- interstitial H in loosely packed, low-density amorphous InGaZnO4 (5.53 g/cm³), sample mean: r²SCAN + transition-state theory (remark: a learned potential made the glass; the activation energy is too high, to judge by measurements) log10 of the defect's diffusivity in cm²/s (at 100 °C, Fermi level at the conduction band minimum, with trapping at charge -1) -18.2, log10 of the defect's diffusivity in cm²/s (at 200 °C, Fermi level at the conduction band minimum, with trapping at charge -1) -14.8, log10 of the defect's diffusivity in cm²/s (at 300 °C, Fermi level at the conduction band minimum, with trapping at charge -1) -12.5